Relaxed structures from a DFT study of RuCp2 adsorbed on hydroxylated monoclinic HfO2(-111), with 2.3 terminal OH and 2.3 bridging OH per nm²

They can include metastable forms and reference structures, such as a clean host or a free molecule. Learned potentials proposed many of the starting structures, and made any amorphous part.

A slab (C10H22Hf36O78Ru), relaxed in r2SCAN+rVV10 with the first 45 atoms held:
147
Lattice="11.8704 0 0 -4.9449 11.0328 0 0 0 32" pbc="T T F"
H 5.751 0.775 5.004
H 0.148 4.439 5
H 6.411 8.122 5.001
O 6.536 0.742 5.556
O 0.933 4.409 5.553
O 7.196 8.091 5.554
H 7.313 2.317 5.789
H 1.708 5.995 5.787
H -3.897 9.674 5.787
O 7.827 3.063 6.194
O 2.221 6.74 6.193
O -3.384 10.418 6.194
O 10.59 0.437 6.717
O 4.985 4.115 6.717
O -0.62 7.793 6.717
O 4.18 0.523 6.891
O -1.425 4.201 6.891
O 4.84 7.878 6.891
O 1.743 1.992 7.309
Hf 9.5 2.307 7.263
O 8.008 5.67 7.308
Hf 3.895 5.984 7.263
O 2.403 9.348 7.307
Hf -1.71 9.662 7.263
Hf 6.26 0.164 7.485
O 8.253 0.694 7.528
Hf 3.756 2.563 7.468
Hf 0.655 3.841 7.484
O 2.648 4.372 7.528
Hf -1.849 6.241 7.467
Hf 6.92 7.519 7.484
O -2.957 8.05 7.527
Hf 4.416 9.918 7.467
Hf 0.508 0.409 7.787
Hf 6.774 4.087 7.787
Hf 1.168 7.764 7.787
O 5.817 2.115 8.188
O 0.213 5.793 8.187
O 6.478 9.47 8.187
O -0.555 2.245 8.378
O 5.71 5.923 8.378
O 0.104 9.6 8.378
O 8.502 3.201 8.729
O 2.897 6.879 8.728
O -2.708 10.556 8.728
O 3.697 2.767 9.434
O -1.904 6.451 9.441
O 4.36 10.12 9.433
O 6.613 0.146 9.783
O 1.005 3.831 9.789
O 7.279 7.502 9.793
O 0.205 0.298 9.939
O 6.471 3.978 9.938
O 0.865 7.653 9.941
Hf 5.49 1.976 10.295
Hf -0.122 5.662 10.31
Hf 6.155 9.33 10.297
Hf -0.267 2.278 10.542
Hf 5.999 5.956 10.545
Hf 0.392 9.631 10.547
O 4.224 0.413 10.615
O -1.383 4.091 10.619
O 4.885 7.769 10.615
O 9.626 1.681 10.674
O 4.018 5.36 10.675
O -1.582 9.036 10.685
Hf 8.51 3.493 10.752
Hf 2.907 7.173 10.75
Hf -2.699 10.85 10.751
Hf 8.361 0.118 10.981
Hf 2.754 3.796 10.983
Hf -2.84 7.469 11.007
O 1.769 1.796 11.35
O 8.036 5.47 11.36
O 2.432 9.15 11.353
O 7.232 1.946 11.5
O 1.63 5.629 11.513
O -3.969 9.304 11.508
O 4.55 3.008 11.846
O 5.21 10.364 11.843
O -1.057 6.674 11.883
O -0.275 2.542 12.573
O 5.981 6.21 12.574
O 0.387 9.901 12.575
O 8.794 3.506 12.911
O 3.203 7.206 12.918
O -2.41 10.895 12.919
O 2.423 3.658 13.081
O -3.185 7.33 13.108
O 3.088 11.015 13.081
Hf 1.47 1.684 13.509
Hf 7.729 5.351 13.507
Hf 2.131 9.038 13.506
O 5.593 1.396 13.741
O 6.249 8.748 13.725
Hf 7.586 1.925 13.799
Hf 4.492 3.212 13.809
O -0.007 5.071 13.788
Hf 1.987 5.607 13.793
Hf -3.622 9.289 13.802
Hf 5.153 10.565 13.806
Hf -1.123 6.891 13.878
O 0.236 0.1 13.995
Hf -1.266 3.459 14.031
O 6.504 3.771 14.012
Hf 5.008 7.148 14.034
O 0.91 7.454 14.002
Hf -0.603 10.825 14.034
O 9.661 1.567 14.412
O 4.06 5.248 14.402
O -1.552 8.943 14.382
O 3.261 1.669 14.578
O -2.363 5.297 14.557
O 3.92 9.02 14.579
O 0.413 2.705 15.103
O 6.685 6.397 15.101
O 1.088 10.082 15.094
H 0.939 3.45 15.496
H 7.197 7.162 15.483
H 1.603 10.84 15.485
O 7.306 1.334 15.732
O 1.739 4.996 15.73
O 7.941 8.719 15.72
H 2.551 4.96 16.244
H -0.202 5.974 16.19
H 8.107 1.282 16.26
H -3.159 8.638 16.293
C -0.73 6.75 16.736
H 0.829 8.356 16.865
H 9.143 5.835 17.211
C -0.126 7.972 17.184
C -2.018 6.633 17.365
C -1.043 8.616 18.065
C -2.208 7.789 18.185
H -0.887 9.563 18.558
H 1.143 4.265 18.748
H -3.084 8.008 18.775
Ru -0.475 6.673 18.889
C 0.75 4.972 19.463
H 2.356 6.531 19.571
C 1.389 6.176 19.891
H -1.23 4.083 20.014
C -0.511 4.88 20.127
C 0.519 6.831 20.817
C -0.655 6.029 20.963
H 0.717 7.764 21.322
H -1.5 6.252 21.596

A slab (C10H22Hf36O78Ru), relaxed in r2SCAN+rVV10 with the first 45 atoms held:
147
Lattice="11.8704 0 0 -4.9449 11.0328 0 0 0 32" pbc="T T F"
H 5.751 0.775 5.004
H 0.148 4.439 5
H 6.411 8.122 5.001
O 6.536 0.742 5.556
O 0.933 4.409 5.553
O 7.196 8.091 5.554
H 7.313 2.317 5.789
H 1.708 5.995 5.787
H -3.897 9.674 5.787
O 7.827 3.063 6.194
O 2.221 6.74 6.193
O -3.384 10.418 6.194
O 10.59 0.437 6.717
O 4.985 4.115 6.717
O -0.62 7.793 6.717
O 4.18 0.523 6.891
O -1.425 4.201 6.891
O 4.84 7.878 6.891
O 1.743 1.992 7.309
Hf 9.5 2.307 7.263
O 8.008 5.67 7.308
Hf 3.895 5.984 7.263
O 2.403 9.348 7.307
Hf -1.71 9.662 7.263
Hf 6.26 0.164 7.485
O 8.253 0.694 7.528
Hf 3.756 2.563 7.468
Hf 0.655 3.841 7.484
O 2.648 4.372 7.528
Hf -1.849 6.241 7.467
Hf 6.92 7.519 7.484
O -2.957 8.05 7.527
Hf 4.416 9.918 7.467
Hf 0.508 0.409 7.787
Hf 6.774 4.087 7.787
Hf 1.168 7.764 7.787
O 5.817 2.115 8.188
O 0.213 5.793 8.187
O 6.478 9.47 8.187
O -0.555 2.245 8.378
O 5.71 5.923 8.378
O 0.104 9.6 8.378
O 8.502 3.201 8.729
O 2.897 6.879 8.728
O -2.708 10.556 8.728
O 3.697 2.764 9.435
O -1.907 6.444 9.435
O 4.359 10.122 9.435
O 6.613 0.145 9.788
O 1.007 3.826 9.787
O 7.273 7.503 9.787
O 0.205 0.299 9.939
O 6.471 3.978 9.938
O 0.866 7.654 9.939
Hf 5.491 1.976 10.297
Hf -0.115 5.654 10.296
Hf 6.151 9.332 10.297
Hf -0.268 2.277 10.549
Hf 5.997 5.954 10.546
Hf 0.393 9.63 10.547
O 4.226 0.412 10.624
O -1.381 4.091 10.618
O 4.885 7.768 10.62
O 9.627 1.681 10.68
O 4.019 5.361 10.673
O -1.585 9.035 10.674
Hf 8.512 3.494 10.753
Hf 2.906 7.172 10.752
Hf -2.699 10.848 10.751
Hf 8.361 0.117 10.989
Hf 2.756 3.798 10.984
Hf -2.85 7.474 10.987
O 1.772 1.793 11.353
O 8.035 5.472 11.356
O 2.432 9.147 11.358
O 7.24 1.951 11.498
O 1.629 5.628 11.507
O -3.974 9.306 11.503
O 4.552 3.016 11.842
O -1.054 6.684 11.849
O 5.209 10.36 11.85
O -0.276 2.542 12.58
O 5.983 6.21 12.579
O 0.378 9.872 12.58
O 8.802 3.526 12.928
O 3.196 7.197 12.925
O -2.406 10.878 12.922
O 2.428 3.658 13.083
O -3.182 7.336 13.084
O 3.078 11.005 13.088
Hf 1.478 1.681 13.502
Hf 7.736 5.359 13.509
Hf 2.13 9.031 13.514
O 5.59 1.385 13.703
O 6.256 8.742 13.743
Hf 7.59 1.922 13.808
Hf 4.498 3.208 13.806
O -0.012 5.066 13.756
Hf 1.982 5.6 13.81
Hf -1.112 6.888 13.812
Hf -3.62 9.28 13.81
Hf 5.153 10.56 13.814
O 0.244 0.097 14.003
O 6.506 3.773 14.004
Hf 5.006 7.141 14.042
O 0.903 7.446 14.017
Hf -0.597 10.822 14.032
Hf -1.262 3.457 14.051
O 9.665 1.557 14.376
O 4.054 5.242 14.413
O -1.547 8.921 14.407
O 3.268 1.662 14.575
O -2.343 5.343 14.571
O 3.921 9.011 14.577
O 0.44 2.708 15.089
O 6.684 6.385 15.102
O 1.082 10.078 15.103
H 0.949 3.456 15.502
H 7.197 7.133 15.509
H 1.585 10.833 15.504
O 7.256 1.399 15.728
O 1.695 5.007 15.743
O 7.96 8.695 15.734
H -0.345 0.886 16.338
H 2.491 4.968 16.279
H -3.135 8.66 16.3
H 7.965 1.492 16.382
H 8.254 3.803 16.461
H 4.096 10.835 16.653
H -1.079 4.582 17.076
C 11.035 0.649 17.269
C 9.721 0.113 17.434
C 8.721 3.775 17.434
C -1.826 4.2 17.758
Ru 9.814 2.099 18.371
C -0.282 0.851 18.567
C 8.067 3.388 18.642
H 7.052 3.03 18.721
H 0.698 1.251 18.779
C 4.515 11.026 18.833
C -1.663 4.079 19.172
H 3.607 10.648 19.277
C 10.616 0.45 19.534
C 8.983 3.584 19.718
H -0.772 4.326 19.728
H 10.732 0.49 20.607
H 8.787 3.392 20.762
